DFT results

When the isolated neutral Nb–Pt diatomic system (lowest state found, head-on (180° c.m. scattering), c.m. energies) is calculated with scalar-relativistic LDA (remark: not checked against measurements; lacks spin-orbit coupling, which matters here), the minimum interatomic separation R_min in a collision at 1 eV is 1.686 Å, the minimum interatomic separation R_min in a collision at 3 eV is 1.647 Å, the minimum interatomic separation R_min in a collision at 10 eV is 1.547 Å, the minimum interatomic separation R_min in a collision at 30 eV is 1.393 Å and the minimum interatomic separation R_min in a collision at 100 eV is 1.172 Å. We ran r2SCAN meta-GGA on a Ga atom (bonded to 4 O; to 5 O without the defect; 2.20 Å from the defect) at an O vacancy holding one H (charge +1; as H on metal; the missing O was bonded to 1 In, 2 Ga and 1 Zn; nearest metals Ga at 1.9 Å, Ga at 2.2 Å, In at 2.3 Å, Zn at 2.5 Å and Ga at 3.0 Å) in low-density a-InGaZnO₄ model with ρ = 4.75 g·cm⁻³ (remark: such values missed their lab check; a learned potential made the glass) and found that its C_Q (e²qQ/h) of ⁷¹Ga is -27.0 MHz and its asymmetry parameter η of the electric field gradient tensor is 0.63. We ran r2SCAN meta-GGA on a substrate-free layer, 1.83 nm thick, parallel to the (100) plane of cubic niobium metal (#229) (11-atomic-layer film with current flowing along [011] at 300 K) (remark: not checked against measurements) and found that its G_ball/W is 26.8 G₀/nm, its area-specific ballistic conductance G_bal/A is 1.14 ×10¹⁵ S/m², its specific ballistic conductance (G/A) divided by its bulk value is 0.615 and its ratio of electrical conductivity to that of the bulk for a common constant relaxation time is 0.519. We ran r2SCAN meta-GGA on an unsupported Ø 1.06 nm nanowire with [0001] axial orientation, made of hexagonal tungsten monocarbide (#187) (wire stoichiometry W₁₂C₁₂, 24 atoms in the 1D unit cell) (remark: magnetic here, unlike the bulk, perhaps spuriously) and found that its mean change in bond length after relaxation, relative to the as-cut structure is -2.1 % and its maximum internuclear distance across the wire is 8.6 Å.